Cu$_{2}$MgGeTe$_{4}$ in I$\bar{4}$2m, No. 121 | AMSET without the carriers' screening of phonons (r2SCAN's bands fitted to HSE06's, with spin-orbit coupling) | n-type PF_max at 600 K (AMSET, best axis): 23.4 μW/(cm K²) | AMSET n-type conductivity at 600 K for n = 10¹⁹ cm⁻³: 157 S/cm | μ$_{e}$ (n = 10¹⁹ cm⁻³, 600 K, AMSET): 98 cm²/Vs
ordered Hg$_{0.25}$Zn$_{0.75}$Te in Pmn2$_{1}$, No. 31 | AMSET without the carriers' screening of phonons (r2SCAN's bands fitted to HSE06's, with spin-orbit coupling) | n-type PF_max at 600 K (AMSET, best axis): 5.8 μW/(cm K²) | AMSET n-type conductivity at 600 K for n = 10¹⁹ cm⁻³: 292 S/cm | μ$_{e}$ (n = 10¹⁹ cm⁻³, 600 K, AMSET): 182 cm²/Vs